DFT results

[MS-B86bl] lead cadmium bromide Pb2CdBr6 [P-31m], -1.5% axial strain in the [11-20] direction: calculated smallest direct gap = 3.182 eV
[r2SCAN+D3(BJ)] beta-acetonitrile (C2H3N) [Cmc21], +1.5% axial strain in the [010] direction: calculated smallest direct gap = 7.068 eV